Q: What does rev-vdW-DF2 give for the reaction Ir(cod)(Cp)* → Ir(Cp)* + cod* on Ir(211) (cod: 1,5-cyclooctadiene) (remark: this method puts whole depositions too far uphill; an adsorbate's ring lies on the surface, and has nearly left its metal)?
A: The reaction energy (each species adsorbed separately) is -1.72 eV.

Task: estimate the RPBE//rev-vdW-DF2 result for the reaction Cu(CH3CH(CH3)NC(CH2)NCH(CH3)CH3)* → Cu* + CH3CH(CH3)NC(CH2)NCH(CH3)CH3* on Al/Cu-terminated η2-CuAl(001) (axes b < c < a) (remark: this method puts whole depositions too far uphill).
Answer: reaction energy (each species adsorbed separately) 0.14 eV

Q: What does optB88-vdW//rev-vdW-DF2 give for decomposition of adsorbed RuCl(CO)3 to adsorbed RuCl(CO)2 and adsorbed CO on Al/Ru-terminated RuAl(110) (remark: this method puts whole depositions too far uphill)?
A: The reaction energy (each species adsorbed separately) is -0.15 eV.

Task: estimate the r2SCAN+rVV10//rev-vdW-DF2 result for the dissociation of SiF4* into SiF3* and F* on the Si-terminated (112) surface of tetragonal WSi2 precovered with 9.6 F atoms/nm² (A = 1.24 nm²) (remark: not checked against measurements; the surface itself rearranges; the layer rearranges into a higher form than its reference, and a lower one may exist; an adsorbed state may be short-lived; may include a further rebuilding of the surface).
Answer: reaction energy (each species adsorbed separately) 0.94 eV

Q: What does RPBE//rev-vdW-DF2 give for the reaction CNH2* → CNH* + H* on Al/Cu-terminated θ-CuAl2(101) (remark: not checked against measurements)?
A: The reaction energy (each species adsorbed separately) is -0.13 eV.

Task: estimate the r2SCAN+rVV10//rev-vdW-DF2 result for the reaction TiCpCl3* + SiI3* → TiCpCl2* + SiClI3* on Si/Ti-terminated Ti5Si3(0001) (remark: this method puts whole depositions too far uphill; run without spin, with rev-vdW-DF2's change with spin added; the program warned about an electronic state; an adsorbate's ring lies on the surface, and has nearly left its metal; an adsorbed state has a lower form, perhaps behind a barrier; a pose with a barely broken bond is lower).
Answer: reaction energy (each species adsorbed separately) 1.16 eV

Q: What does optB88-vdW//rev-vdW-DF2 give for the reaction cyclo[C(CH2)CHCHCHCH]* → cyclo[C(CH2)CCHCHCH]* + H* on Si-terminated ZrSi2(021) (axes c < a < b) (remark: not checked against measurements)?
A: The reaction energy (each species adsorbed separately) is -0.47 eV.

Q: What does optB88-vdW//rev-vdW-DF2 give for the reaction ZrI4* + AlI3* → AlI4* + ZrI3* on Al-terminated D023-ZrAl3(110) (remark: this method puts whole depositions too far uphill)?
A: The reaction energy (each species adsorbed separately) is 1.27 eV.

Q: What does rev-vdW-DF2 give for the reaction cyclo[CH2CHCHCHCHCH]* → C6H6* + H* on Si/Ti-terminated C54-TiSi2(131) (axes a < b < c) (remark: not checked against measurements)?
A: The reaction energy (each species adsorbed separately) is -0.40 eV.

Q: What does r2SCAN+rVV10//rev-vdW-DF2 give for cleavage of CH3CHCH2* into CH2CHCH2* + H* on a δ-Ni2Si(100) slab (cell axes b < a < c) terminated by Ni and pre-covered by 13.4 Si per nm² (A = 1.05 nm²) (remark: not checked against measurements; the surface itself rearranges)?
A: The reaction energy (each species adsorbed separately) is -0.38 eV.

Task: estimate the optB88-vdW//rev-vdW-DF2 result for the reaction SiF* → F* + Si* on Pt(111) (remark: not checked against measurements).
Answer: reaction energy (each species adsorbed separately) 2.45 eV

Q: What does ωB97M-V//r2SCAN+rVV10 give for the ligand transfer F* + AlCl(CH3)2 → Cl* + AlF(CH3)2, which hands Cl to a top In atom (originally bonded to 6 F; already with 1 Cl in place of as many F) on (01-12)-oriented InF3 surface (cell area 1.17 nm²) (remark: not checked against measurements; other bonds change too)?
A: The reaction energy (from the separated reactants to the separated products) is -0.22 eV, the reaction energy (from the separated reactants to the adsorbed products, before desorption) is -2.45 eV and the desorption energy of the gaseous product is 2.24 eV.

Task: estimate the optB88-vdW//rev-vdW-DF2 result for the reaction iPr-dad* → CH3CH(CH3)NCHCHNC(CH3)CH3* + H* on Ni/Si-terminated NiSi(010) (axes b < a < c) (iPr-dad: 1,4-diisopropyl-1,4-diazabutadiene) (remark: not checked against measurements).
Answer: reaction energy (each species adsorbed separately) -0.14 eV

Q: What does HSE06-D3(BJ)//r2SCAN+rVV10 give for the etch step (*Ge)GeF3 + F2(g) → *GeF + GeF4(g) (F2 breaking the last Ge-Ge back bond; once the site has reacted with 2 HF) on hydrogen-terminated germanium (111) with one Ge-H bond per top-layer atom (in-plane cell area of 1.25 nm²) (remark: not checked against measurements; may include the relief of strain in an etched pit)?
A: The reaction energy (from the separated reactants to the separated products) is -5.57 eV.

Task: estimate the r2SCAN+rVV10//rev-vdW-DF2 result for the reaction Ni(PF3)* → Ni* + PF3* on Al-terminated NiAl(100) (remark: this method puts whole depositions too far uphill).
Answer: reaction energy (each species adsorbed separately) -0.32 eV

Task: estimate the optB88-vdW//rev-vdW-DF2 result for chlorine transfer from adsorbed SiCl2CH3 to the Si-terminated HfSi(210) surface (b < c < a setting) to form adsorbed SiClCH3 (remark: not checked against measurements).
Answer: reaction energy (each species adsorbed separately) -0.23 eV

Task: estimate the rev-vdW-DF2 result for the reaction TaCp(CO)2* → TaCp(CO)* + CO* on N-terminated ε-TaN(10-11) (remark: this method puts whole depositions too far uphill; a pose with a barely broken bond is lower).
Answer: reaction energy (each species adsorbed separately) -0.47 eV

Q: What does RPBE//r2SCAN+rVV10 give for the etch step (*Ge)2(*SiH)Ge• + Br2(g) → (*Ge)2(*SiH)GeBr + Br(g) (the dangling bond taking Br from Br2) on Si0.5Ge0.5(100)-(2×1), with one H on each dimer atom (1.22 nm² cell) (remark: not checked against measurements; one random arrangement of the alloy; other bonds change too; the by-product is still bonded; without the halogen atom's spin-orbit coupling)?
A: The reaction energy (from the separated reactants to the adsorbed products, before desorption) is -1.35 eV.

Q: What does optB88-vdW//rev-vdW-DF2 give for the reaction CoCl2* → CoCl* + Cl* on Al/Co-terminated CoAl(110) precovered with 6.6 CH3 per nm² (0.91 nm² cell) (remark: this method puts whole depositions too far uphill; the layer rearranges into a higher form than its reference, and a lower one may exist)?
A: The reaction energy (each species adsorbed separately) is -0.15 eV.

Task: estimate the RPBE//rev-vdW-DF2 result for the reaction Ru(cymene)(chd)* → Ru(cyclo[C(C(CH3)2)CHCHC(CH3)CHCH])(chd)* + H* on Ru(10-11) (chd: 1,3-cyclohexadiene, cymene: p-cymene) (remark: this method puts whole depositions too far uphill; an adsorbate's ring lies on the surface, and has nearly left its metal).
Answer: reaction energy (each species adsorbed separately) -2.31 eV

Task: estimate the r2SCAN+rVV10 result for the reaction B-O + H2 → B-H + H-O of one molecule with one B-O bond in amorphous Si30B8O72 (borosilicate glass, 4 B : 15 Si) (at one 1.37 Å bond between the attacked B (bonded to 3 O) and the leaving O (bonded to 1 B and 1 Si, bond angle 125°), selected for its low transition state) (remark: this method missed its lab check on reaction energies; the glass is a bond-switching model; the attacked bond doesn't fully break).
Answer: reaction energy (from the free gas and the empty glass, negative if favourable) 0.88 eV

Task: estimate the PBE0-D3(BJ) on r2SCAN+rVV10 geometries result for the reaction La-O + HCl → La-Cl + H-O of one molecule with one La-O bond in LaAlO3 in non-crystalline form (for cleavage of one typical La–O bond of length 2.67 Å, La center bound to 7 O, departing O bound to 1 Al and 3 La, angles at O of 100°, 102° and 103° to the bond) (remark: the same calculation in r2SCAN+rVV10 missed its lab check on reaction energies; a learned potential made the glass; other bonds change too; the search is unsure in glasses with a metal; the molecule falls apart with no barrier; includes a lasting rearrangement of the glass).
Answer: reaction energy (from the free gas and the empty glass, negative if favourable) 0.43 eV

Q: What does RPBE//rev-vdW-DF2 give for the reaction MoCl5* + SiI3* → MoCl4* + SiClI3* on Mo/Si-terminated tetragonal MoSi2(110) (remark: this method puts whole depositions too far uphill)?
A: The reaction energy (each species adsorbed separately) is 0.05 eV.

Task: estimate the r2SCAN on r2SCAN+rVV10 geometries result for the reaction Ca-O + HF → Ca-F + H-O of one molecule with one Ca-O bond in amorphous CaMgSi2O6 (lowest found in a search over such bonds) (remark: the same calculation in r2SCAN+rVV10 missed its lab check on reaction energies; a learned potential made the glass; the search is unsure in glasses with a metal).
Answer: reaction energy (from the free gas and the empty glass, negative if favourable) -1.71 eV